Calculated properties

With optB88-vdW, we obtain for Sr4IrO6 in #167 (remark: doubtful: the smearing may have much effect on the result) a magnetic moment of 0.0 μB per atom.

Calculations on Cs3AgO in #194 with hybrid DFT (HSE06) yield a Voigt–Reuss–Hill shear modulus of 2.85 GPa, a polycrystalline Young's modulus (Hill) of 7.30 GPa, a C11 of 9.42 GPa, a C12 of 3.08 GPa, a C13 of 0.98 GPa and a C33 of 24.12 GPa.

Calculations on a neutral Ca vacancy (8-fold site) in Ca3IrSn3 in P-1 (28-atom cell) with hybrid DFT (HSE06) yield an electronic density of states near the Fermi level (within about 0.4 eV) of 0.382 states/eV per atom.

With DFT (PBEsol), we obtain for WS3 in P6/mmm an electronic density of states near the Fermi level (within about 0.4 eV) of 0.500 states/eV per atom.

Calculations on Sb substituting for Se in HgAl2SeTe3 in P1 (1 in 5) with PET-OMat-S+D3(BJ) (machine-learned potential) yield a ΔE_sub of 1.9 eV.

With r2SCAN+SOC, we obtain for the (11-20) surface of FrLuS2 in R-3m (7.9 Å film) an IP of 4.3 eV.

Calculations on a neutral vacancy on the cadmium sublattice (V_Cd) (next to 2 Se and 2 Te) in Mg2Cd2Se3Te in #8 (32-site supercell, all Δμ = 0 relative to the elemental phases) with DFT (PBEsol) yield a defect formation enthalpy ΔH_f of 2.7 eV.

Calculations on Ta2WMn (110) in #225 (film thickness 4.4 Å) with DFT-LDA yield an electronic density of states near the Fermi level (within about 0.2 eV) of 1.219 states/eV per atom.

With BEEF-vdW, we obtain for BaMg2Sn2 (100) in #129 (film thickness 9.7 Å) an electronic density of states near the Fermi level (within about 0.2 eV) of 0.320 states/eV per atom.

With DFT (PBEsol), we obtain for K2BaPtO4 in I-4m2 an electronic density of states near the Fermi level (within about 0.4 eV) of 0.911 states/eV per atom.

Calculations on a substitutional scandium impurity at the zirconium site (Sc_Zr) in YZr2Zn9 in #12 (1-in-6 replacement) with hybrid DFT (HSE06) yield a ΔE_sub of -0.1 eV.

Calculations on a substitutional chromium impurity at the copper site (Cr_Cu) in copper nitride (Cu3N) in #221 (8.33% Cr substitution) with HLE17 (remark: doubtful: differences from other cells or methods may come from unequal k-meshes, smearings or other settings) yield a largest atomic spin magnetic moment of 4.216 μB.